Simulation summary

W(110) with adsorbed BCl₃ and no other surface species or termination layer, molecular adsorbate, areal density 0.88 nm⁻² / RPA@PBEsol//r²SCAN+rVV10 (remark: not checked against measurements; the RPA's k-mesh may be too coarse; at best metastable, as a reacted form is lower in r2SCAN+rVV10) / E_ad (negative values indicate attraction to the surface) -1.86 eV
MeOH adsorbed on fluorinated monoclinic HfO2(001), with 7.6 bridging F per nm², coverage 0.95 per nm², intact / rev-vdW-DF2//r²SCAN+rVV10 (remark: not checked against measurements; one of several forms of this termination; the surface is metastable, as it has a lower form) / E_ad (negative values indicate attraction to the surface) -1.35 eV
surface-bound SiI₄ on silicon-terminated TaSi₂(101̄2) / RPBE//rev-vdW-DF2 (remark: the same calculation in rev-vdW-DF2 missed its lab check; some starts fell apart, so it may be short-lived) / adsorption energy, with more negative values meaning stronger binding 0.40 eV / E_f [HI(g)/SiH₄(g)/H₂(g) reference] -1.92 eV
MoF₄ adsorbed on O-precovered Mo(110) with 8.0 O atoms per nm², supercell area of 1.12 nm² / r²SCAN+rVV10//rev-vdW-DF2 (remark: the same calculation in rev-vdW-DF2 missed its lab check on clean surfaces; the layer rearranges into a higher form than its reference, and a lower one may exist) / adsorption energy, with more negative values meaning stronger binding -3.37 eV / ΔE_ads relative to the clean surface (positive = weaker adsorption) 1.13 eV
SiPh(OMe)3 adsorbed on amorphous SiO2 with 2.1 OSiMe3 and 2.1 OH per nm², molecular adsorbate, areal density 0.69 nm⁻² / r²SCAN+rVV10 (remark: not checked against measurements; distant slab atoms move, so it may depend on the cell's size; one small patch, and a learned potential made the glass; the surface is metastable, as it has a lower form) / E_ad (negative values indicate attraction to the surface) -0.94 eV
3-hexyne adsorbed on amorphous Si2N2O with 1.7 NH2, 3.4 OH and 3.4 NH per nm², coverage 0.85 per nm², intact / RPBE-D3//r²SCAN+rVV10 (remark: not checked against measurements; one small patch, and a learned potential made the glass; the surface is metastable, as it has a lower form) / E_ad (negative values indicate attraction to the surface) -0.74 eV
atomic O adsorbed on fluorinated bixbyite Y2O3(111), with 9.3 F per nm², surface concentration 0.52E14 cm-2 / ωB97M-V//r²SCAN+rVV10 (remark: not checked against measurements; one of several forms of this termination) / E_ad (negative values indicate attraction to the surface) -2.36 eV / E_ad referenced to 0.5 O₂ 0.31 eV
BMe3 adsorbed on fluorinated α-Al2O3(0001), with 15.3 bridging F per nm², molecular adsorbate, areal density 0.73 nm⁻² / ωB97M-V//r²SCAN+rVV10 (remark: not checked against measurements) / E_ad (negative values indicate attraction to the surface) -0.34 eV